DFT results

1. Nd3Ni2TaO9 (P21/c): r2SCAN+U mass per unit volume 7.85 g cm⁻³, signed distance to the hull of all other phases (positive above) 17 meV per atom
2. orthorhombic YTaNb₂O₆ (Cmcm): DFT-r2SCAN mass per unit volume 7.19 g cm⁻³, signed distance to the hull of all other phases (positive above) 36 meV per atom, cohesive energy of the solid 7.19 eV per atom
3. monoclinic Tl₂Ti₂O₇ (C2/m): DFT-r2SCAN mass per unit volume 6.37 g cm⁻³, signed distance to the hull of all other phases (positive above) 61 meV per atom, cohesive energy of the solid 5.16 eV per atom
4. LuMg2S3 (P-3m1): r2SCAN+rVV10 mass per unit volume 4.90 g cm⁻³, signed distance to the hull of all other phases (positive above) 81 meV per atom, cohesive energy of the solid 4.68 eV per atom, density of states at the Fermi level 0.19 per eV per atom
5. Ni3InGa2 (P-6m2): DFT-r2SCAN mass per unit volume 7.94 g cm⁻³, signed distance to the hull of all other phases (positive above) 44 meV per atom, cohesive energy of the solid 3.97 eV per atom, density of states at the Fermi level 0.37 per eV per atom
6. TiFeRuSi (F-43m): DFT-r2SCAN mass per unit volume 7.84 g cm⁻³, signed distance to the hull of all other phases (positive above) 39 meV per atom, cohesive energy of the solid 5.79 eV per atom
7. rhombohedral Cs₆ZnTl₆Ge₆ (R3̄m): DFT-r2SCAN mass per unit volume 5.14 g cm⁻³, signed distance to the hull of all other phases (positive above) 46 meV per atom, cohesive energy of the solid 2.35 eV per atom
8. tetragonal Li₆SnGe (P4/mmm): DFT-r2SCAN mass per unit volume 2.96 g cm⁻³, signed distance to the hull of all other phases (positive above) 27 meV per atom, cohesive energy of the solid 2.45 eV per atom, density of states at the Fermi level 0.32 per eV per atom
9. tetragonal Tl₂SrTiS₄ (I4̄2m): r2SCAN+rVV10 mass per unit volume 5.37 g cm⁻³, cohesive energy of the solid 4.29 eV per atom
10. cubic Ba₂AlPaO₆ (Fm3̄m): DFT-r2SCAN mass per unit volume 7.37 g cm⁻³, signed distance to the hull of all other phases (positive above) 12 meV per atom, cohesive energy of the solid 6.59 eV per atom
11. tetragonal TiNbO₄ (I4̄m2): DFT-r2SCAN mass per unit volume 4.58 g cm⁻³, cohesive energy of the solid 6.76 eV per atom, density of states at the Fermi level 0.439 per eV per atom
12. NaBaGa3N4 (P2/m): DFT-r2SCAN mass per unit volume 5.74 g cm⁻³, cohesive energy of the solid 3.94 eV per atom
13. tetragonal Co₄Pt₅ (I4/mmm): DFT-r2SCAN mass per unit volume 16.41 g cm⁻³, signed distance to the hull of all other phases (positive above) 38 meV per atom, cohesive energy of the solid 5.33 eV per atom, density of states at the Fermi level 0.55 per eV per atom
14. Zn2InPSe2 (Imm2): r2SCAN+rVV10 mass per unit volume 5.12 g cm⁻³, signed distance to the hull of all other phases (positive above) 19 meV per atom, cohesive energy of the solid 3.14 eV per atom
15. trigonal SrC₃H (P3̄m1): DFT-r2SCAN mass per unit volume 3.20 g cm⁻³, signed distance to the hull of all other phases (positive above) -13 meV per atom, cohesive energy of the solid 5.67 eV per atom, density of states at the Fermi level 0.12 per eV per atom
16. trigonal Be₂GaC (P3̄m1): DFT-r2SCAN mass per unit volume 4.14 g cm⁻³, signed distance to the hull of all other phases (positive above) 219 meV per atom, cohesive energy of the solid 4.51 eV per atom, density of states at the Fermi level 0.15 per eV per atom
17. trigonal GeNbSbO₆ (P3): r2SCAN+rVV10 mass per unit volume 5.46 g cm⁻³, signed distance to the hull of all other phases (positive above) 135 meV per atom, cohesive energy of the solid 5.48 eV per atom
18. trigonal Li₂CdTe₂ (P3m1): r2SCAN+rVV10 mass per unit volume 4.85 g cm⁻³, signed distance to the hull of all other phases (positive above) 31 meV per atom, cohesive energy of the solid 2.80 eV per atom
19. orthorhombic Fe₂OF₃ (Amm2): r2SCAN+U mass per unit volume 4.40 g cm⁻³, signed distance to the hull of all other phases (positive above) 29 meV per atom
20. tetragonal TiPd₃Pt₄ (I4/mmm): DFT-r2SCAN mass per unit volume 15.85 g cm⁻³, signed distance to the hull of all other phases (positive above) 5 meV per atom, cohesive energy of the solid 5.45 eV per atom, density of states at the Fermi level 0.98 per eV per atom
21. rhombohedral NaBiTeSe (R3̄m): r2SCAN+rVV10 mass per unit volume 6.24 g cm⁻³, signed distance to the hull of all other phases (positive above) 10 meV per atom, cohesive energy of the solid 2.95 eV per atom
22. tetragonal Re₂GaGe₂Si (P4mm): DFT-r2SCAN mass per unit volume 12.02 g cm⁻³, signed distance to the hull of all other phases (positive above) 183 meV per atom, cohesive energy of the solid 5.04 eV per atom, density of states at the Fermi level 0.30 per eV per atom
23. FeNiPd2 (P4/mmm): DFT-r2SCAN mass per unit volume 10.23 g cm⁻³, signed distance to the hull of all other phases (positive above) 38 meV per atom, cohesive energy of the solid 4.48 eV per atom, density of states at the Fermi level 0.67 per eV per atom
24. monoclinic SrCaCoN₂ (C2/m): DFT-r2SCAN mass per unit volume 4.17 g cm⁻³, signed distance to the hull of all other phases (positive above) 42 meV per atom, cohesive energy of the solid 4.35 eV per atom